First-principles data

Formula, Symmetry, System, Theory, Remark, Formation energy [eV]
ordered W₀.₅Mo₀.₅N, P3m1, "V_W⁰ (site 2 of 2), relative to the pure elements, supercell of 32 atoms", MACE-MPA-0 (machine-learned potential), -, -0.35
Al₃PAs₂, I4̄m2, "P_Al⁰ (next to 4 As), relative to the pure elements, supercell of 30 atoms", MACE-MPA-0 (machine-learned potential), -, 2.09
In2Ga2P3Sb, Cmm2, "neutral In vacancy, 32-atom cell, from the pure elements", PET-OMat-S (machine-learned potential), -, 2.56
bixbyite Sc₂O₃, -, "V_Sc⁰ (site 1 of 2), Sc-rich limit, 40-atom supercell", MACE-MPA-0 (machine-learned potential), -, 12.11
TiNbCN, I-4m2, "neutral N vacancy (next to 2 Nb and 4 Ti), 32-atom cell, from the pure elements", SCAN, doubtful: it includes the strain energy of another functional's geometry, 2.42
α-CsCl, -, "V_Cl⁰, Cl-rich limit, 32-atom supercell", GGA-PBEsol, -, 4.43
InGa₂N₃, P6₃mc, "V_N⁰ (next to 3 Ga and 1 In), relative to the pure elements, supercell of 36 atoms", GGA-PBE, -, 2.61
B1 ScN, -, "V_Sc⁰, Sc-rich limit, 54-atom supercell", SevenNet-0 (machine-learned potential), -, 7.36
ordered Ge₀.₄Si₀.₆, C2/m, "V_Si⁰ (site 2 of 3), Si-rich limit, 30-atom supercell", DFT-LDA, doubtful: it includes the strain energy of another functional's geometry, 2.28
GeCr2SiSe6, -, "neutral Ge-on-Cr antisite in a sheet, 30-atom cell, from the pure elements", GGA-PBEsol, doubtful: it includes the strain energy of another functional's geometry, 0.71
ScInSi₂O₇, C2, "V_O⁰ (site 4 of 4), relative to the pure elements, supercell of 33 atoms", r²SCAN, -, 5.80
GaP, R-3m, "neutral H interstitial, 28-atom cell, Ga-rich", r²SCAN, doubtful: it includes the strain energy of another functional's geometry, 1.41
ScAu₃, P6₃/mmc, "Auᵢ⁰, Sc-rich limit, 24-atom supercell", MS2, doubtful: it includes the strain energy of another functional's geometry, 2.31
Be10HfZr, P6/mmm, "neutral Hf-on-Be antisite (site 2 of 3), 36-atom cell, from the pure elements", PET-OMAD-S (machine-learned potential), -, 3.98
CdHgZnTe3, P3m1, "neutral Hg vacancy, 24-atom cell, from the pure elements", MACE-MPA-0 (machine-learned potential), -, 0.68
WRuIr2O8, Pmmm, "neutral Ru-on-Ir antisite (site 1 of 2), 24-atom cell, from the pure elements", GGA-PBE, -, -0.85